Simulation summary

According to r2SCAN + spin-orbit coupling, InGaS2 (I4/mcm) has a r2SCAN band gap with spin-orbit coupling of 0.18 eV. At the r2SCAN + spin-orbit coupling level, Hg3(BO3)2 (R-3c, No. 167) shows a r2SCAN band gap with spin-orbit coupling of 2.97 eV.